crystal	space group	case	theory	remark	result
cubic aluminum arsenide	-	copper in an interstitial position, q = +1	HSE06 (partly with r2SCAN force constants) + T-matrix	not checked against measurements; the defect's scattering is probably a little low; a weak resonance can come from the cell's size	ν_res for phonon scattering 1.9 THz
bixbyite In2O3	Ia-3	Ti on In's site next to interstitial O, charge 0, spin 1/2, on the In site with 6 O at a mean 2.19 Å, about C1 symmetry, nucleus: In with 6 O at 2.13 to 2.21 Å, 2.15 Å from the atom with the most spin	PBEsol on HSE06 geometries	this charge is never the stable one	indium-115 quadrupole coupling constant eQV_zz/h 180 MHz; spin-up minus spin-down electron count in the atom's Voronoi cell -0.002 electrons
amorphous ternary oxide containing gallium and zinc in a mole ratio of 1 to 2	-	O atom (bonded to 4 Zn; 2.80 Å from the defect) at interstitial H (charge +1; as a hydroxyl; nearest metals Zn at 2.5 Å, Zn at 2.5 Å, Zn at 2.5 Å, Zn at 2.9 Å and Ga at 2.9 Å)	LAK on r2SCAN geometries	such values missed their lab check; a learned potential made the glass	NQCC C_Q for ¹⁷O -2.32 MHz
otherwise clean AlN(10-10)	-	reaction NH2* → NH* + H* (decomposition of an adsorbed fragment; the group's H moves to a surface N atom that is three or more bonds from its site, and its N atom bonds to a surface Al atom that is two bonds from its site) at two bonded surface atoms (Al-NH2 and N-H), 1.23 nm² cell	r2SCAN+rVV10	not checked against measurements; the initial surface has a lower form	ΔE_rxn 0.49 eV
amorphous WO3 with 4.1 × 10¹⁴ OH/cm² (model of W native oxide)	-	reaction O-H* + RuCpEt(CO)2 → O-Ru(C5H5)(CO)2* + C2H6 (RuCpEt(CO)2 = dicarbonyl(cyclopentadienyl)(ethyl)ruthenium), 10 Pa gas pressure, 1.46 nm² cell	transition-state theory on HSE06-D3(BJ)//r2SCAN+rVV10	r2SCAN+rVV10 missed its lab check on sticking probabilities; a lower path may exist; one patch of a glass that a learned potential made	kB T² d ln k/dT for the reaction from the adsorbed state at 250 °C 0.65 eV; log10 of the surface reaction rate constant relative to the adsorbed state, k in s⁻¹, T = 250 °C 6.9; decadic logarithm of the reverse reaction rate constant, k in s⁻¹, at 250 °C -5.6; log10 of the reactive sticking coefficient at 250 °C -3.2
alpha-cristobalite SiO2 (101) (chlorine coverage: 4.9 atoms/nm²)	-	recoil ejection of Cl from the surface, single trajectory, topmost Cl bonded to 1 surface Si atom and given 5.918 eV of kinetic energy along the outward normal, 1.63 nm² supercell, T = 0 K	r2SCAN molecular dynamics	-	potential energy change ΔV at 9.56 fs along the trajectory 1.21 eV; potential energy change ΔV at 21.3 fs along the trajectory 2.79 eV; potential energy change ΔV at 36.59 fs along the trajectory 4.02 eV; potential energy change ΔV at 54.59 fs along the trajectory 4.73 eV; potential energy change ΔV at 84.59 fs along the trajectory 5.29 eV
a shorted capacitor of wurtzite Al0.67Sc0.33N (0001) between Mo(110) electrodes	-	8 cation planes thick, ordered alloy with zigzag chains of the rarer cation, bcc Mo strained to fit the film, abrupt single-domain model, with 1 N added for each outermost cation at its top interface, polarized toward the top interface	TASK on r2SCAN+rVV10 geometries	not checked against measurements	out-of-plane electric field E_film (negative if opposed to the polarization P) 6.0 MV/cm
amorphous form of InGaZnO4	-	O atom (bonded to 2 In and 1 Ga; 3.60 Å from the defect) at interstitial H (charge -1; as a hydroxyl; nearest metals Ga at 2.4 Å, Ga at 2.5 Å, Ga at 2.7 Å, In at 2.8 Å and Ga at 2.9 Å)	LAK on r2SCAN geometries	such values missed their lab check; a learned potential made the glass; it may ionize in a larger cell; metals trap two of the electrons, and in HSE06 such forms are almost never as stable as charge +1; the sign means little, as η is near 1	NQCC C_Q for ¹⁷O 4.12 MHz
amorphous ternary oxide containing indium and gallium in a mole ratio of 1 to 1	-	Ga atom (bonded to 4 O; 3.69 Å from the defect) at an O vacancy holding one H (charge -1; as H on metal; the missing O was bonded to 2 In and 1 Ga; nearest metals In at 1.8 Å, In at 2.1 Å, Ga at 2.1 Å, In at 3.7 Å and Ga at 3.7 Å)	r²SCAN	not checked against measurements; a learned potential made the glass; metals trap two of the electrons, and in HSE06 such forms are almost never as stable as charge +1; without the cell's charged background, about 0.2 eV higher per unit of positive charge; with the core hole its sign may differ	initial-state contribution to the Ga 1s binding energy shift from the average over Ga atoms in the defect-free film -0.13 eV; initial-state Ga 1s core-level shift (CLS) from the same atom's binding energy in the pristine structure 0.11 eV
a single Rh adatom on Rh(111) with Ru in a quarter of its top layer	-	-	PBEsol	the same calculation in r2SCAN+rVV10 missed its lab check on metal adatoms; the added element's arrangement is assumed	adatom adsorption energy, E_ads = E(slab+atom) − E(slab) − E(atom) -5.271 eV
wurtzite gallium nitride	P6_3mc, No. 186	lithium in an interstitial position, charge-state-specific ground-state geometry	DD-r2SCAN	not checked against measurements	lowest eigenvalue of the elastic dipole tensor in charge state +1, with the Fermi level at the VBM (positive for lattice expansion) 4.0 eV; elastic dipole tensor, middle principal component, q = +1, EF at VBM, positive if the defect expands the lattice 7.4 eV; most positive principal value of the elastic dipole tensor for charge state +1, Fermi level pinned at the VBM (positive for an expansive defect) 7.4 eV
the reaction Ru(C2H5)(Cp)* → Ru(C2H5)* + (Cp)* on Ru(0001)	-	-	harmonic transition-state theory on rev-vdW-DF2	this method missed its lab check on barriers	base-10 logarithm of the forward reaction rate constant in s⁻¹ at 200 °C 9.6; base-10 logarithm of the forward reaction rate constant in s⁻¹ at 300 °C 10.3; base-10 logarithm of the forward reaction rate constant in s⁻¹ at 400 °C 10.8; base-10 logarithm of the per-site reverse rate constant in s⁻¹ at 300 °C and unit coverages 3.8
Ni(CH3N(CH3)CH2CHN(CH3)CH3) adsorbed on Ni/Si-terminated NiSi(010) (axes b < a < c)	-	-	optB88-vdW//rev-vdW-DF2	the same calculation in rev-vdW-DF2 missed its lab check	E_form using solid Ni and CH4, NH3 and H2 gases as references 3.82 eV
non-crystalline In–Ga–Zn oxide with [In]:[Ga]:[Zn] = 10:1:1	-	In atom (neighbours O at 2.15, 2.17, 2.17, 2.19, 2.20 and 2.26 Å; nearest metal Ga at 3.02 Å; 5.28 Å from the defect) at an O vacancy (charge +1; the missing O was bonded to 3 In; nearest metals In at 1.7 Å, In at 2.1 Å, In at 2.7 Å, In at 3.0 Å and In at 3.5 Å)	HSE06 on r2SCAN geometries	a learned potential made the glass; the structure isn't a minimum in HSE06; this form is never the stable one in HSE06	s contribution to the local spin moment in the PAW sphere 0.001 electrons; p-orbital spin population in the atom's PAW sphere 0.001 electrons; d-orbital spin population in the atom's PAW sphere 0.001 electrons
gaseous GaHMe2	-	name: hydridodimethylgallium	ωB97M-V//ωB97X-D3(BJ)	-	vertical ionisation energy (VIE) 9.89 eV
aqueous reaction HOOCCOOH + Zn(OH)(OSn(OH)3)(H2O)2 → Sn(OH)3(OC(O)(C(O)(OH))) + Zn(OH)2(H2O)2	-	1 mol dm⁻³ in pure water, undissociated forms, no explicit solvent	DLPNO-CCSD(T)/CBS//B3LYP-D4 plus ωB97M-V/SMD solvation	checked against only a few measurements	free-energy change ΔG from reactants to products at 25 °C -1.9 kJ mol⁻¹
Σ39 (111) twist grain boundary in diamond-cubic Si	-	-	r²SCAN	not checked against measurements; the cut leaves faces that lie above the crystal's plain ones	work of separation (W_sep) 2.69 J m⁻²
non-crystalline In–Ga–Zn oxide with [In]:[Ga]:[Zn] = 4:1:1	-	Zn atom (bonded to 4 O at 1.92 to 2.04 Å), pristine structure from quench run 1	LAK on r2SCAN geometries	such values missed their lab check; a learned potential made the glass	C_Q(⁶⁷Zn) -17.0 MHz
HfI4 over Mo(110) half covered by a (2×1) O adlayer in threefold hollows	-	coverage 0.89 × 10¹⁴ cm⁻², molecular state	r2SCAN+rVV10	-	net atoms-in-molecules (Bader) charge on the adsorbate 0.38 e; Δφ upon adsorption -0.07 eV
loss of one O atom from adsorbed HCHO to the Al/Rh-terminated RhAl(110) surface, leaving CH2* and O*	-	-	r2SCAN+rVV10//rev-vdW-DF2	the same calculation in rev-vdW-DF2 missed its lab check	transition-state energy relative to the adsorbed reactant 0.50 eV; energy of the activated complex relative to the reactant in the gas phase -0.91 eV
Si2N2O (disilicon dinitride oxide)	Cmc2_1, No. 36	substitutional antimony impurity at the silicon site, charge 0, spin 1/2, about C1 symmetry, nucleus: Si with 1 O at 1.64 Å and 3 N at 1.71 to 1.73 Å, 3.09 Å from the atom with the most spin	HSE06	the isotropic part lacks core polarization	²⁹Si a_iso 10.1 MHz; anisotropic ²⁹Si hyperfine constant b (A∥ = a + 2b) -0.91 MHz
clean RuAl(110)	-	surface Al atom (bonded to 6 Ru and 2 Al, and to F of the adsorbate; 0.2 Å above the adsorbate-free surface's top heavy atom; one of 2 alike) beside intact adsorbed SiF4, 1.00 nm⁻² coverage	RPBE ΔSCF on r2SCAN+rVV10 geometries	its lab check passed, but had no case like this; partly dissociated, with a bond stretched by over 18%; at best metastable, as a reacted form is lower	Al 2p3/2 CLS relative to the substrate component 0.74 eV
amorphous HfO2 with 6.7 OH per nm²	-	HfCl4 adsorbed on a full inhibitor layer of butylamine (bound by BuNH2 + OH* → C4H10N* + H2O; 4.2 per nm²), less one molecule per cell,, 1.19 nm² cell	rev-vdW-DF2//r2SCAN+rVV10	not checked against measurements; includes a rearrangement of the surface; one patch of a glass that a learned potential made	ΔE_ads for the molecularly adsorbed state (negative = stable) -1.71 eV
the reaction OH* → H* + O* on Si-terminated IrSi(011) (axes b < a < c)	-	-	harmonic transition-state theory on rev-vdW-DF2	this method missed its lab check on barriers	base-10 logarithm of the forward reaction rate constant in s⁻¹ at 200 °C -1.1; base-10 logarithm of the forward reaction rate constant in s⁻¹ at 300 °C 1.3; base-10 logarithm of the forward reaction rate constant in s⁻¹ at 400 °C 3.0; base-10 logarithm of the per-site reverse rate constant in s⁻¹ at 300 °C and unit coverages 10.2
clean TiN(100)	-	reaction Ru(tmm)(CO)3 → Ru(tmm)(CO)2* + CO* (Ru(tmm)(CO)3 = tricarbonyl(trimethylenemethane)ruthenium) at a full inhibitor layer of 3-hexyne (bound by hexyne → C6H9* + ½ H2; 2.8 per nm²), surface cell area 1.78 nm²	rev-vdW-DF2//r2SCAN+rVV10	not checked against measurements; from a constrained structure, not a true saddle	ΔETS (vs. separated reactants) 1.43 eV; transition-state destabilization by the inhibitor (positive if raised), inhibited minus uninhibited surface at their respective best sites 1.73 eV
wurtzite AlN with Ca on 16.7% of the cation sites and Ti on 16.7% of the cation sites	-	(0001) film at -3% biaxial strain, one quasi-random Al32Ca8Ti8N48 cell, single domain	LDA	the same calculation in r2SCAN+rVV10 missed its lab check	effective d33 of a film clamped by its substrate, along the film normal 3.77 pm/V
gas-phase reaction YCp2(OiPr) → YCp2 + OiPr	-	-	PBE0-D3(BJ)	-	Y-O bond length to the leaving ligand in the reactant 2.014 angstrom; cumulative Wiberg-Mayer bond order of the leaving ligand to the remaining fragment 0.96; relaxed force constant of the cleaved bond, before cleavage 290 N/m; q_Bader(leaving ligand) in the reactant -0.73 e; electronic bond dissociation energy without fragment relaxation 483 kJ mol⁻¹
amorphous Al2O3 film surface with an areal OH density of 7.2/nm²	-	reaction [C2H5O]* + Ru(tmm)(CO)3 → [C2H5O]Ru(tmm)(CO)2* + CO (Ru(tmm)(CO)3 = tricarbonyl(trimethylenemethane)ruthenium) at a full inhibitor layer of ethanol (bound by EtOH + OH* → C2H5O* + H2O; 5.4 per nm²), 10 Pa gas pressure, 1.11 nm² cell	transition-state theory on rev-vdW-DF2//r2SCAN+rVV10	not checked against measurements; one patch of a glass that a learned potential made; the slab has a lower form; with estimated vibrations	common logarithm of the net per-site reaction rate in s⁻¹ at 150 °C, competition from other reactions ignored -22.2; common logarithm of the net per-site reaction rate in s⁻¹ at 250 °C, competition from other reactions ignored -18.3; common logarithm of the net per-site reaction rate in s⁻¹ at 350 °C, competition from other reactions ignored -15.6
reactant complex (RC) for MoOCl4 + Si(CH3)(OSiH3)3 → MoO(CH3)Cl3 + SiCl(OSiH3)3 in the gas phase	-	singlet; second reactant: a molecular model of a methyl; surface modeled: a low-k organosilicate	ωB97X-D3(BJ)	-	Si-Cl internuclear distance for the bond formed in going from reactants to products 3.38 angstrom; Si–Cl Mayer BO (bond made in the reaction) 0.03
amorphous In-Ga-Zn oxide (In:Ga:Zn = 5:1:6)	-	Zn atom (bonded to 3 O; to 5 O without the defect; 3.32 Å from the defect) at interstitial H (charge -1; as a hydroxyl; nearest metals Zn at 2.3 Å, Zn at 2.3 Å, Zn at 2.5 Å, In at 2.6 Å and Ga at 2.7 Å)	LAK on r2SCAN geometries	such values missed their lab check; a learned potential made the glass; it may ionize in a larger cell; metals trap two of the electrons, and in HSE06 such forms are almost never as stable as charge +1; includes a lasting rearrangement of the glass	C_Q(⁶⁷Zn) 32.7 MHz
bare Co(0001) surface	-	reaction HfCp(NMe2)3 → Hf(NMe2)3* + C5H5* (HfCp(NMe2)3 = (cyclopentadienyl)tris(dimethylamido)hafnium), surface cell area 0.84 nm²	optB88-vdW//r2SCAN+rVV10	r2SCAN+rVV10 missed its lab check on barriers; crowded by its periodic images; from a constrained structure, not a true saddle	activation barrier relative to the adsorbed state 0.69 eV
non-crystalline In–Ga–Zn oxide with [In]:[Ga]:[Zn] = 5:1:3	-	In atom (bonded to 5 O; 3.82 Å from the defect) at interstitial H (charge +1; as a hydroxyl; nearest metals Ga at 2.4 Å, Zn at 2.5 Å, Zn at 2.6 Å, Zn at 3.1 Å and Ga at 3.2 Å)	HSE06 on r2SCAN geometries	such values missed their lab check, which had only other elements; a learned potential made the glass; includes a lasting rearrangement of the glass; the sign means little, as η is near 1	indium-115 quadrupolar coupling C_Q 152 MHz